BCuSSe (Cc) by MPB, on r2SCAN with the gap of HSE06 => minimum waveguide pitch (two guides, λ = 1550 nm) 1339 nm
AgBSe2 (Cc) by MPB, on r2SCAN+rVV10 with the gap of HSE06 => minimum waveguide pitch (two guides, λ = 1550 nm) 1303 nm
AgCuHgSiSe4 (I-4) by MPB, on r2SCAN with the gap of HSE06 => minimum waveguide pitch (two guides, λ = 1550 nm) 1192 nm
Al3As2CuSe2 (P-4m2) by MPB, on r2SCAN with the gap of HSE06 => minimum waveguide pitch (two guides, λ = 1550 nm) 1443 nm
WZ gallium monoarsenide by MPB, on r2SCAN+rVV10 with the gap of HSE06 => minimum waveguide pitch (two guides, λ = 1550 nm) 1084 nm
CaMg2Sb2 (P-3m1) by MPB, on r2SCAN with the gap of HSE06 => minimum waveguide pitch (two guides, λ = 1550 nm) 1167 nm